Calculated properties

crystal; space group; system; functional; remark; static dielectric constant κ
MgAl2SiO6; R-3; -; DFT (PBEsol); -; 10
ordered Sc0.5Ga0.5N; #156; -; DFT (PBEsol); -; 13
ordered Mg0.5Cd0.25Zn0.25O; #156; +2.4% biaxial strain in the (0001) plane; DFT (r2SCAN); doubtful; 8
YHfTaO6; P-31c; -; DFT (PBEsol); -; 24
NaAlS2; P-3m1; -; DFT-LDA; -; 11
ScLuAl2O6; #164; -; DFT (PBEsol); -; 17
Li2CN2; #139; +1% biaxial strain in the (001) plane, other dimensions held; DFT-LDA; -; 5
Cs2CoSeSF; #8; -; DFT (PBEsol); doubtful: it relaxed to a cell whose proportions differ from the given one's by over 8%; 14